Simulation summary

| Crystal | Symmetry | System | Theory | Remark | Result |
|---|---|---|---|---|---|
| V_O near an interface of HfO2/SiO2/Si(001) | - | in amorphous HfO2, 1.8 Å away from interface 3, which is the second interface between SiO2 and HfO2, with 3 bonds to Hf | HSE06 | one site in one model; one charge is only metastable; the glass itself may hold the carrier; this method missed its lab check | configuration-coordinate difference ΔQ between the +1 and 0 charge states 4.7 amu^½ Å |
| MoO2(acetylacetonate)2 adsorbed on Mo(321) with an B precoverage of 16.2 nm⁻² | - | 1.67 nm² cell, acac: acetylacetonate | optB88-vdW//rev-vdW-DF2 | the same calculation in rev-vdW-DF2 missed its lab check on clean surfaces | energy of adsorption (negative = exothermic) -4.34 eV |
| [VOF(OH)2(H2O)]⁻(aq) | - | distorted trigonal bipyramidal, doublet | B3LYP-D4/C-PCM with no outer waters | - | highest normal-mode frequency (harmonic) 3816 cm-1 |
| HfO2(001) (monoclinic, hydroxylated, bridging OH at 7.6 nm⁻²) | - | surface O atom (bonded to 2 Hf, and to Hf of the adsorbate; 0.2 Å below the adsorbate-free surface's top heavy atom) beside the adsorbed product of the step O-H* + O-Hf(C5H5)(NMe2)2* → (O)2Hf(C5H5)(NMe2)* + HNMe2 (earlier: HfCp(NMe2)3 binds at O-H and loses NMe2 as HNMe2), adsorbate coverage of 0.95 per nm² | r2SCAN on r2SCAN+rVV10 geometries | the product may have lower forms | net Bader charge of the oxygen atom in the ground state -1.30 e; Bader charge of O with the core hole (hole charge included) -0.79 e |
| bare AlN(10-10) | - | band of the antisymmetric N-C stretch of CH3 bonded to N (the highest in wavenumber of 3 such; one mode per cell) at the reacting site after the step Hf(NMe2)4 → Hf(NMe2)3* + NMe2*, 0.9 nm² cell | rev-vdW-DF2 | the product may have lower forms | harmonic vibrational frequency 1155 cm-1 |
| the aqueous conversion of [Ce(O2)(H2O)7]²⁺ (distorted tricapped trigonal prismatic, singlet, ligand bound by 2 O) to [Ce(O2)(H2O)6]²⁺ (dodecahedral, singlet, ligand bound by 2 O) | - | balanced by liquid water; ligand, in any protonation state: peroxide | PBE0-D3(BJ)/SMD//B3LYP-D4 with no outer waters | not checked against measurements | standard ΔG at 25 °C -10.4 kJ/mol |
| gallium nitride | P63mc, #186 | gallium vacancy at a perfect basal screw dislocation, Burgers vector 1/3⟨11-20⟩, line along ⟨11-20⟩, core structure: shuffle set, in the middle of a six-membered ring, one defect per 12.7 Å of line | r2SCAN | not checked against measurements | core-site defect level (+3/+2) above bulk E_v 0.49 eV; core-site defect level (+2/0) above bulk E_v 0.57 eV; core-site defect level (0/-1) above bulk E_v 1.39 eV; core-site defect level (-1/-2) above bulk E_v 1.78 eV; core-site defect level (-2/-3) above bulk E_v 2.05 eV; +3/0 charge-state transition energy in the bulk crystal, away from the dislocation, referenced to the bulk valence band edge 0.08 eV |
| interstitial C defect in the near-interface region of a SiO2/4H-SiC(11-20) stack | - | located 0.7 Å inside the amorphous SiO2 layer from interface 2, coordinated by 1 C + 1 O at charge +2 and by 1 O + 2 Si at charge -2 | HISS | one site in one model; one charge is only metastable; includes a wider rearrangement of the stack; the defect moves or rebonds away from this site; its depth differs with its charge; the same calculation in HSE06 missed its lab check | trap energy E_T − E_V for the -1/-2 transition, with E_V of 4H-SiC 5.45 eV |
| hydroxyl-terminated alpha-Al2O3(0001) with 5.1 terminal and 5.1 bridging OH groups per square nanometer | - | N atom (bonded to 2 H and C, and to Al of the surface; donating an H bond to O) of intact adsorbed aniline, adsorbate coverage of 0.73 per nm² | PBEsol ΔSCF on r2SCAN+rVV10 geometries | at best metastable, as a reacted form is lower; a bond of the surface opens | binding energy E_b of the nitrogen 1s level with respect to the vacuum level of the surface without adsorbates (calibrated to one measured line) 406.45 eV |
| amorphous InGaZnO_x (In/Ga/Zn molar ratio 3/1/1) | - | In atom (neighbours O at 2.13, 2.13, 2.16, 2.20 and 2.31 Å; H at 2.02 Å; nearest metal Ga at 3.02 Å; 2.02 Å from the defect) at an O vacancy holding one H (charge -1; as H on metal; the missing O was bonded to 4 In; nearest metals In at 2.2 Å, In at 2.3 Å, In at 2.5 Å, In at 2.6 Å and Ga at 3.5 Å) | r2SCAN | such values missed their lab check, which had only other elements; a learned potential made the glass; it may ionize in a larger cell; metals trap two of the electrons, and in HSE06 such forms are almost never as stable as charge +1 | ¹¹⁵In NMR quadrupolar coupling parameter C_Q 154 MHz; η_Q 0.26 |
| β-Si3N4(0001) with 6.0 F and 6.0 NH per nm² | - | ligand transfer F* + In(CH3)3 → CH3* + InF(CH3)2, which hands CH3 to a top Si atom (originally bonded to 3 N and 1 F), 1.50 nm² cell | r2SCAN+rVV10 | - | interatomic C-Si distance in the activated complex (bond made by the reaction) 2.22 Å; interatomic In-F distance in the activated complex (bond made by the reaction) 2.20 Å; In-C separation at the saddle point (bond broken in the reaction) 2.45 Å; F-Si separation at the saddle point (bond broken in the reaction) 1.73 Å; lower bound on the magnitude of the transition-state imaginary frequency 165 cm-1 |
| anatase TiO2 | I41/amd | Zn on Ti's site, charge -1, spin 1/2, about C2v symmetry, nucleus: O with 3 Ti at 1.92 to 1.99 Å, 2.7 Å from the atom with the most spin, mean of 4 alike | HSE06 | this charge is never the stable one | p-orbital spin population in the atom's PAW sphere 0.032 electrons |
| product complex of the gas-phase silylation Cu(hfac)(cod) + SiH4 → Cu(SiH3)(cod) + Hhfac | - | singlet; Hhfac: hexafluoroacetylacetone (enol), cod: 1,5-cyclooctadiene, hfac: hexafluoroacetylacetonate | PBE0-D3(BJ)//ωB97X-D3(BJ) | not checked against measurements | enthalpy at 298 K with respect to the infinitely separated reactants 82.0 kJ/mol |
| zircon-type ZrSiO4 | - | point defect Ge_i, in the most stable geometry along its diffusion pathway | PBEsol | a rival form or path lies close; not checked against measurements | P_min (q = 0), lowest principal value of the elastic dipole tensor P_ij (P > 0 for expansion) 12.4 eV; P_2 (q = 0), elastic dipole tensor eigenvalue with P_1 ≤ P_2 ≤ P_3 (positive for expansion) 16.3 eV; highest principal component of the elastic dipole tensor, P_max (charge state 0, positive for expansion of the host) 23.5 eV |
| Al2O3/Al0.25Ga0.75N(0001) | - | Ga atom (bonded to 3 N at 1.95 to 1.97 Å; 1.9 Å from the defect's centre; 3.5 Å into the Al0.25Ga0.75N from the interface at the Ga face (0001) of Al0.25Ga0.75N) at an N vacancy (charge +1; 4.0 Å into the Al0.25Ga0.75N from the interface at the Ga face (0001) of Al0.25Ga0.75N) in a stack | PBEsol ΔSCF on HSE06 geometries | atoms' shifts narrowly missed their lab check; one small model of the interface; the glass has partly ordered | ΔE_B(Ga 2p) relative to the same atom in the defect-free system 0.38 eV; Ga 2p chemical shift due to initial-state effects, relative to the same atom in the defect-free system 0.80 eV; final-state contribution to the Ga 2p core-level shift relative to the same atom without the defect -0.42 eV |
| amorphous InGaZnO_x (In/Ga/Zn molar ratio 5/1/6) | - | In atom (bonded to 5 O at 2.02 to 2.26 Å), sample 7, generated by quenching, no defect introduced | r2SCAN with semicore states | such values missed their lab check, which had only other elements; a learned potential made the glass | ¹¹⁵In NMR quadrupolar coupling parameter C_Q 181 MHz |